Calculated properties

GaAlAs2 in Pmc21 by HSE06 => average volume per atom 22.9 Å^3/atom
xenon difluoride in I4/mmm by rVV10 => wavenumber of the lowest-lying optical phonon at the Brillouin zone centre (negative if imaginary) 125.0 cm-1
Al1 Pd7 in I4/mmm, biaxial ε<sub>∥</sub> = -1.6%, (001) plane by GFN1-xTB (tight binding) => average volume per atom 15.3 Å^3/atom
Al5 As3 P2 in Imm2 by MACE-MPA-0 (machine-learned potential) (remark: without LO-TO splitting) => highest Γ-point phonon frequency 413 cm-1
Co1 Ni3 Ru2 Si6 in P4mm by r2SCAN => calculated bandgap energy 0.00 eV
Cu1 Hf1 Pd1 in I4mm, biaxial ε<sub>∥</sub> = -0.5%, (110) plane by HISS => DOS within ~0.2 eV of E<sub>F</sub> 0.262 states/eV per atom, average v<sub>F</sub> 7.023 10⁵ m/s, strain energy E<sub>s</sub> 0.916 meV per atom, ⟨σ<sub>∥</sub>⟩ (tension positive) -1.878 GPa
Mn7Ni in Pmmm, +4.5% biaxial strain in the (001) plane, other dimensions held by MEAM (force field) => strain energy E<sub>s</sub> 40.53 meV per atom, ⟨σ<sub>∥</sub>⟩ (tension positive) 10.47 GPa
Ba1 Ge1 S4 Sr1 in P2<sub>1</sub>/m, [100] axis strained uniaxially by -1.6% by r2SCAN => calculated lowest direct bandgap 3.015 eV
BaCu2P2 in I4/mmm, +2.4% biaxial strain in the (100) plane by PET-OMat-S (machine-learned potential) => strain energy E<sub>s</sub> 8.442 meV per atom, ⟨σ<sub>∥</sub>⟩ (tension positive) 2.896 GPa
Al6 As2 N3 P1 in P3m1 by PET-OMAD-S (machine-learned potential) => elastic stiffness coefficient c<sub>44</sub> 35.29 GPa, Poisson's ratio (Voigt–Reuss–Hill average) 0.347, polycrystalline longitudinal sound velocity 6.656 km/s, shear sound speed (polycrystalline) 3.223 km/s, θ<sub>D</sub> from elastic constants 432.1 K
YSn2 in P6/mmm by r2SCAN => crystallographic density D<sub>x</sub> 6.721 g/cm3, ⟨d<sub>NN</sub>⟩ 3.147 Å, a-axis lattice constant 5.247 Å, lattice parameter c 3.382 Å, average distance from the Sn site to its 3 nearest neighbors 3.029 Å
Ir4 Pd3 V1 in I4/mmm, constrained to the VIr<sub>4</sub>Ni<sub>3</sub> lattice by PBEsol => bulk modulus B<sub>0</sub> 495 GPa